- AlSb (F-43m), (110) surface, 6.6 Å film: PET-MAD-S 1.6+D3(BJ) (machine-learned potential) surface energy 0.8 J/m2
- Fe9CoPt2 (P2/m), neutral Fe vacancy (site 6 of 6), 24-atom cell, from the pure elements: r²SCAN formation energy 1.6 eV
- Ta2O5 (Pbam), point defect Ta_i^{0}, supercell of 28 atoms: PBE computed widest gap near the Fermi level 2.108 eV, computed gap between filled and empty levels 0.056 eV [expt.: undoped Ta2O5 (phase not stated): band gap 4.0 eV (approximate)]
- Ga3AsSb2 (P3m1), point defect V_Ga^{0} (next to 4 Sb), supercell of 24 atoms: LDA (remark: doubtful) density of states within about 0.4 eV of the Fermi level 0.298 states/eV per atom